| compound | space group | system | theory | min. optical phonon freq. at Γ (imag. as negative) [cm-1] |
|---|---|---|---|---|
| SnGeO4 | - | sheet, -0.8% uniaxial strain along a shortest lattice vector | PET-MAD-S 1.6 (machine-learned potential) | 125.8 |
| C1b NiMnSb | - | - | PET-OMat-S (machine-learned potential) | 177.2 |
| L12 LaPd3 | Pm-3m | -2% biaxial strain in the (001) plane | PBE | 87.99 |
| silver copper oxide AgCu3O2 | R-3m | - | r2SCAN+rVV10 | 81.16 |
| zinc-blende ZnS | F-43m | +1% biaxial strain in the (001) plane | CHGNet 0.3.0 (machine-learned potential) | 225.8 |
| InSi2TaO8 | I-4m2 | - | MACE-MPA-0 (machine-learned potential) | 132.6 |
| K4ZnBiAs | R3m | -0.5% biaxial strain in the (10-10) plane | PBE | 24.64 |
| Co4GeSi3 | R3 | at 4.5 GPa | GFN1-xTB (tight binding) | 149.5 |
| indium gallium antimonide InGaSb2 | P3m1 | +2% biaxial strain in the (0001) plane, other dimensions held | PET-OMat-S+D3(BJ) (machine-learned potential) | 29.68 |
| WB4 | Immm | - | PBEsol | 316.0 |
| magnesium cadmium zinc sulfide MgCdZn2S4 | Pm | - | PBEsol | 47.85 |
| rock-salt TiN | Fm-3m | +2% uniaxial strain along [001], other dimensions held | MEAM (force field) | 481.3 |
| copper oxide CuO | - | two-dimensional crystal | PBE | 129.8 |
| In2SeS | P6_3mc | at 4 GPa | PBEsol+D3 | 29.06 |
| Ti2CN | P-3m1 | - | r²SCAN | 244.5 |
| tin silicide SnSi5 | P3m1 | - | PBE | 66.99 |